Computed values

[r2SCAN+rVV10] pristine C54 TiSi2(001), surface Ti atom (bonded to 8 Si, and to F of the adsorbate; 0.1 Å above the adsorbate-free surface's top heavy atom; one of 3 alike) beside reacted TaF5 (split into F4Ta (on Si and Ti) and F (on Ti)), coverage 0.64 per nm² (remark: the thin slab distorts; the surface is metastable, as it has a lower form; other products may be lower): shortest bond length Ti-Si = 2.60 Å, longest bond length Ti-Si = 2.95 Å, bond length Ti-F (to the adsorbate) = 2.04 Å